At the HSE06 level, interstitial H near the interface of HfO2 on GaN(0001) (2.4 Å into the GaN from interface 2, the N face, (000-1), of GaN against HfO2, bonded to 1 N at charge +1, bonded to 3 Ga at charge -1) (remark: one site in one model; this method missed its lab check) shows an isotropic HFCC (1H) of the atom with the largest spin population, charge state 0 of 1096.8 MHz. According to HSE06, H_i point defect near the interface of a-HfO$_2$ on a-Al$_2$O$_3$ (1.1 Å from interface 1 in a-Al$_2$O$_3$, bonded to 1 O for q = +1 and to 1 Al + 1 Hf for q = -1) (remark: one site in one model; this method missed its lab check) has an isotropic HFCC (1H) of the atom with the largest spin population, charge state 0 of 1338.4 MHz.